the aqueous cleavage of the Ti-N bond of Ti(OOH)(OH)2-NHTi(OH)3 (a cluster model of titanium nitride in peroxide) by HF with H3O⁺, 3 further explicit waters, etchant at 1 mol/L, its parts already together, a path on which the metal first binds the new group by r²SCAN-D4/SMD//B3LYP-D4 (remark: this method missed its lab check; includes the metal's uptake of water; the metal may hold too few waters; forms with a further bridge, which can be much lower, were left out) -> Gibbs energy of the reactant complex relative to the separated reactants (25 °C) -44.5 kJ/mol, Gibbs energy of the first transition state relative to the separated reactants (Ti-F forms, 25 °C) -11.1 kJ/mol, Gibbs energy of the intermediate relative to the separated reactants (with the bond whole and a new group other than water on the metal, 25 °C) -76.7 kJ/mol, Gibbs energy of the second transition state relative to the separated reactants (Ti-N breaks, 25 °C) -48.3 kJ/mol, Gibbs energy of the product complex relative to the separated reactants (25 °C) -157.2 kJ/mol
SiF$_3$-Si(SiH$_3$)(GeH$_3$)$_2$ SiGe cluster model with its Si-Si bond oxidized by HO$_2$⁻ in aqueous solution, stepwise oxidative pathway, 1 M etchant, 3 added explicit waters by ωB97M-V/SMD//B3LYP-D4 (remark: this method missed its lab check) -> Gibbs energy of the reactant complex relative to the separated reactants (25 °C) 16.4 kJ/mol, Gibbs energy of the intermediate relative to the separated reactants (adduct, 25 °C) -57.9 kJ/mol, Gibbs energy of the second transition state relative to the separated reactants (Si-O forms, Si-Si breaks, O-O breaks and H transfer, 25 °C) -18.5 kJ/mol, Gibbs energy of the product complex relative to the separated reactants (25 °C) -577.0 kJ/mol